Simulation summary

At the PBEsol+SOC level, TaSi6C7 (R3m) (remark: doubtful: the average over energy may be far from the value at the Fermi level itself, and can even change the other way) shows a density of states within about 0.4 eV of the Fermi level of 0.157 states/eV per atom.
According to DFT (PBEsol), a H-on-O substitution (6-fold site) in SrCu2O3 (No. 59) (1 out of 24) has a density of states within about 0.4 eV of the Fermi level of 0.309 states/eV per atom.
According to DFT (PBEsol), a neutral Nb-on-Mo antisite in Nb6MoSn (Pm-3) (32-atom cell) has a density of states within about 0.4 eV of the Fermi level of 0.760 states/eV per atom.
According to HSE06 hybrid DFT, a neutral vacant Al site (8-fold site) in Co2AgAl3 (No. 123) (24-atom supercell) has a density of states within about 0.4 eV of the Fermi level of 0.174 states/eV per atom.
According to optPBE-vdW, a neutral vacant Te site in titanium ditelluride (No. 166) (36-atom supercell) has a density of states within about 0.4 eV of the Fermi level of 0.565 states/eV per atom.
According to HSE06 hybrid DFT, a neutral Pd-on-Al antisite (8-fold site) in Pd5CuAl6 (No. 10) (24-atom supercell) has a density of states within about 0.4 eV of the Fermi level of 0.241 states/eV per atom.
According to r2SCAN+SOC, ZrAgZn2 (No. 123) has a density of states within about 0.4 eV of the Fermi level of 0.522 states/eV per atom.
According to r2SCAN meta-GGA, a Ge-on-Sb substitution (next to 6 Zr) in HfZrBiSb (No. 164) (1 out of 8) has a density of states within about 0.4 eV of the Fermi level of 0.388 states/eV per atom.
At the DFT (PBEsol) level, In substituting for Mg (13-fold site) in Mg3RhAg2 (P4/mmm) (1 in 12) shows a density of states within about 0.4 eV of the Fermi level of 0.295 states/eV per atom.
At the r2SCAN+rVV10 level, a Re-on-Ni substitution in L10 NiFe (No. 123) (doped with 6.25% rhenium) (remark: doubtful) shows a density of states within about 0.4 eV of the Fermi level of 0.647 states/eV per atom, a spin polarisation near the Fermi level of -45.92 %, a net spin moment of the cell of 53.39 μB and a largest spin moment on one atom of 2.926 μB.
According to HSE06+D3(BJ), an I-on-Se substitution (site 6 of 6) in TiSnTaSe6 (No. 156) (1 out of 24) has a density of states within about 0.4 eV of the Fermi level of 0.205 states/eV per atom.
According to HSE06 hybrid DFT, an Ag-on-Cu substitution in AuCu2Zn (No. 47) (1 out of 16) has a density of states within about 0.4 eV of the Fermi level of 0.232 states/eV per atom.
According to r2SCAN+rVV10, a Fe-on-Rh substitution in Ca2RhNiGe2 (No. 115) (1 out of 4) has a density of states within about 0.4 eV of the Fermi level of 0.611 states/eV per atom, a spin polarisation near the Fermi level of 1.43 %, a net spin moment of the cell of 4.555 μB and a largest spin moment on one atom of 2.569 μB.
According to MGGAC, a neutral Mn-on-Al antisite in V3Mn2Al2 (No. 166) (28-atom supercell) (remark: doubtful) has a density of states within about 0.4 eV of the Fermi level of 0.562 states/eV per atom and a largest spin moment on one atom of 3.448 μB.
At the HSE06 hybrid DFT level, a Ca-on-Mg substitution (site 4 of 4) in ordered Ba0.75Sr0.25Mg2 (No. 160) (1 out of 32) shows a density of states within about 0.4 eV of the Fermi level of 0.767 states/eV per atom.
At the DFT (PBEsol) level, W substituting for Si in Co2FeSi (Fm-3m) (1 in 8) shows a density of states within about 0.4 eV of the Fermi level of 0.924 states/eV per atom, a spin polarisation near the Fermi level of -59.39 %, a net spin moment of the cell of 39.15 μB and a largest spin moment on one atom of 2.697 μB.